Simulation summary

[DFT (PBEsol)] hcp Zn(0001) surface (P6_3/mmc, No. 194), 12.0 Å film: E_vac − EF = 4.15 eV; vs expt.: work function 4.26 eV ((0001) face, photoelectric)
[DFT-LDA] Mo2SSe3 (P-3m1), neutral S vacancy, 36-atom cell, from the pure elements (remark: doubtful: it includes the strain energy of another functional's geometry): formation enthalpy = 3.69 eV
[rev-vdW-DF2] rhombohedral SnBiSbSe4 (R3m, No. 160), neutral vacant Bi site, 28-atom cell: avg. 1NN radial relaxation around the defect (+ outward, − inward) = 0.056 Å, maximum host-atom displacement Δr_max = 0.209 Å
[LAK] MnS (R-3m), Cl substituting for S, 1 in 14 (remark: doubtful): total magnetic moment per cell = 0.000 μB, maximum spin magnetic moment on a single atom = 4.271 μB
[DFT-LDA] L10 NiFe(101) surface (P4/mmm, No. 123), 12.3 Å film: E_vac − EF = 5.04 eV
[HSE06@PBE] rhombohedral In2SeS (R3m, No. 160), freestanding sheet, 2 layers: theoretical VBM–CBM gap = 1.85 eV
[DFT (PBEsol)] tetragonal Ni6TlAlN2 (P4/mmm, No. 123), Zn incorporated on the Ni sublattice (12-fold site), 16.7% Zn: lattice parameter a = 3.678 Å, lattice parameter c = 8.563 Å, average distance from the impurity site to the 2 nearest atoms = 2.034 Å, relative change in volume per atom = 6.471 %
[MACE-MPA-0 (machine-learned potential)] orthorhombic Al2NP (Pmc2_1, No. 26): cell volume per atom = 14.9 Å3/atom
[MACE-MPA-0 (machine-learned potential)] tetragonal Hf4TaC5 (I4/m, No. 87), neutral vacant C site (next to 5 Hf and 1 Ta), 30-atom cell, from the pure elements: formation enthalpy = 1.38 eV
[DFT (PBEsol)] tetragonal MoPO5 (P4/n, No. 85): maximum spin magnetic moment on a single atom = 0.816 μB
[DFT-LDA] trigonal Ti3CN2 (P-3m1, No. 164): theoretical VBM–CBM gap = 0.00 eV
[DFT (PBEsol)] trigonal CdHgTe2(11-20) surface (P3m1, No. 156), 6.9 Å film: ⟨dNN⟩ = 2.762 Å, slab thickness d between the centres of the outermost atoms = 4.960 Å, separation of the closest pair of atoms = 2.742 Å
[r2SCAN meta-GGA] tetragonal ZrTi2N3 (I4/mmm, No. 139): lattice parameter a = 3.100 Å, lattice parameter c = 13.11 Å
[optB86b-vdW] Si(001) surface, 17.8 Å film, hydrogen-capped: conduction band minimum below the vacuum level = 4.06 eV
[DFT-LDA] orthorhombic GaB2N3 (Imm2, No. 44), S incorporated on the N sublattice (3-fold site), 1 in 15 (remark: doubtful: it includes the strain energy of another functional's geometry): ΔE_sub = 4.35 eV
[DFT (PBEsol)] rhombohedral Fe3Ni2(0001) surface (R-3m, No. 166), 8.2 Å film (remark: doubtful: it includes the strain energy of another functional's geometry): surface formation energy = 2.56 J/m2
[DFT (PBEsol)] trigonal Ga2AlN2As (P3m1, No. 156), Mg incorporated on the Al sublattice, 1 in 4: lattice parameter a = 3.369 Å, lattice parameter c = 8.737 Å, average distance from the impurity site to the 4 nearest atoms = 2.123 Å, relative change in volume per atom = 1.368 %
[PET-OMat-S (machine-learned potential)] orthorhombic Ru3Co (Imm2, No. 44): cell volume per atom = 13.0 Å3/atom
[DFT (PBEsol)] monoclinic RhCo(100) surface (C2/m, No. 12), 4.2 Å film: N(E) within ~0.2 eV of EF = 1.145 states/eV per atom, spin polarization near the Fermi level = -26.68 %, maximum spin magnetic moment on a single atom = 1.991 μB
[PET-MAD-S 1.6 (machine-learned potential)] tetragonal TiRu2 (I4_1/amd, No. 141): E_form = -0.31 eV atom⁻¹
[PET-MAD-S 1.6 (machine-learned potential)] rhombohedral Ga4Al4Sb7As (R3m, No. 160): shear sound speed (polycrystalline) = 2.442 km s⁻¹, Debye temperature derived from elastic moduli = 265.2 K
[DFT (PBEsol)] orthorhombic InGaAlAs3(010) surface (Imm2, No. 44), 8.3 Å film (remark: doubtful: it includes the strain energy of another functional's geometry): surface formation energy = 0.66 J/m2
[DFT (PBE)] hexagonal Be3Ga (P-6m2, No. 187) (remark: doubtful): N(E) within ~0.4 eV of EF = 0.237 states/eV per atom
[r2SCAN meta-GGA] rhombohedral PbSnI6 (R3, No. 146), freestanding sheet, 2 layers: ionisation energy = 6.39 eV
[r2SCAN+rVV10] rhombohedral GeSb2S4 (R3m, No. 160), neutral interstitial O, 28-atom cell, from the pure elements: formation enthalpy = -1.45 eV
[DFT (PBEsol)] tetragonal Zn3S2Se (I-4m2, No. 119), neutral vacant Se site, under -1.5% of biaxial strain in the (001) plane, 30-atom cell: avg. 1NN radial relaxation around the defect (+ outward, − inward) = -0.239 Å, maximum host-atom displacement Δr_max = 0.678 Å
[r2SCAN meta-GGA] monoclinic CdZn2STe2 (Cm, No. 8), neutral vacant S site, 36-atom cell: avg. 1NN radial relaxation around the defect (+ outward, − inward) = -0.005 Å, maximum host-atom displacement Δr_max = 0.879 Å
[DFT (PBEsol)] monoclinic CoPdGeSi (P2_1, No. 4): cell volume per atom = 13.0 Å3/atom
[r2SCAN meta-GGA] CdSeO3 (Pnma) (remark: doubtful: it includes the strain energy of another functional's geometry): E_form = -1.14 eV atom⁻¹; vs expt.: CdSeO3 (phase not stated): formation enthalpy -137.5 kcal/mol (298 K)
[DFT (PBEsol)] monoclinic MgV2O6 (C2/m, No. 12), neutral vacant vanadium site, 27-atom cell, from the pure elements (remark: doubtful): formation enthalpy = 10.96 eV
[DFT-LDA] cubic Ca4SiI3Br (P-43m, No. 215): crystal density = 3.172 g/cm³, ⟨dNN⟩ = 2.965 Å, lattice parameter a = 6.978 Å, mean Br–neighbor distance (4 nearest neighbors) = 3.194 Å, mean I–neighbor distance (4 nearest neighbors) = 3.083 Å
[vdW-DF] monoclinic CrNbS2Se2 (P2/m, No. 10), freestanding sheet, 2 layers: N(E) within ~0.2 eV of EF = 0.378 states/eV per atom, spin polarization near the Fermi level = 17.65 %, maximum spin magnetic moment on a single atom = 2.478 μB